Formula, Symmetry, System, Theory, Remark, Result
BaIr2B2, I4/mmm, -, r2SCAN, -, one-dimensional r.m.s. amplitude of vibration of barium atoms at 0 K 0.039 angstrom; one-dimensional r.m.s. amplitude of vibration of iridium atoms at 0 K 0.027 angstrom; one-dimensional r.m.s. amplitude of vibration of boron atoms at 0 K 0.059 angstrom
Chevrel phase CeMo₆S₈, -, -, r2SCAN, -, shortest Mo–S bond length 2.40 angstrom; shortest Ce–S bond length 2.79 angstrom
CuPSe, Pnma, valence-band holes, r2SCAN + SOC, "The undoped crystal's own electrons and holes change the coefficient by 10 μV/K or more up to 10²¹ per cm³ at 300 K, up to 10²¹ at 600 K and up to 10²¹ at 900 K, and the second set's often at heavier doping and lower temperature too. Those values, of which some even have their sign reversed, hang on the overlap, and on giving electrons and holes the same relaxation time. r2SCAN can close a real gap", thermoelectric power at room temperature and a carrier density of 1e+18 cm⁻³ -19 μV K⁻¹; thermoelectric power at room temperature and a carrier density of 1e+19 cm⁻³ -19 μV K⁻¹; thermoelectric power at room temperature and a carrier density of 1e+20 cm⁻³ -16 μV K⁻¹; thermoelectric power at room temperature and a carrier density of 1e+21 cm⁻³ 23 μV K⁻¹
BaAg₂HfF₈, P2/m, -, HSE06, -, ε∞ 2.37; refractive index 1.54; n_max − n_min 0.030; reflectance in the transparent region below the gap 0.045; electronic polarizability αe 14.6 Å³ per formula unit
Pb₂UO₂(PO₄)₂, P1̄, -, r2SCAN, -, one-dimensional r.m.s. amplitude of vibration of lead atoms at 0 K 0.038 angstrom; one-dimensional r.m.s. amplitude of vibration of uranium atoms at 0 K 0.030 angstrom; one-dimensional r.m.s. amplitude of vibration of phosphorus atoms at 0 K 0.042 angstrom; one-dimensional r.m.s. amplitude of vibration of oxygen atoms at 0 K 0.064 angstrom
KLaGeS4, P21, -, r2SCAN+rVV10, -, K-projected mean phonon frequency 98 cm-1; La-projected mean phonon frequency 105 cm-1; Ge-projected mean phonon frequency 215 cm-1; S-projected mean phonon frequency 227 cm-1
Zr₂NiRuBi₂, I4̄2d, for T = 600 K, r2SCAN, -, frequency at 50% cumulative lattice thermal conductivity 56 cm-1; frequency at 90% cumulative lattice thermal conductivity 103 cm-1
Y₃Mg₃CuZn₂, P6̄2m, -, r2SCAN, -, rms Fermi velocity √⟨v_F²⟩ 0.38 ×10⁶ m/s; logarithmic average phonon frequency ω_log 13 meV; ħω̄_2 15 meV; electron-phonon coupling constant λ times mean square phonon energy 110 meV²; median phonon energy weighted by α²F(ω)/ω 13 meV; high-energy cut-off of the phonon spectrum 34 meV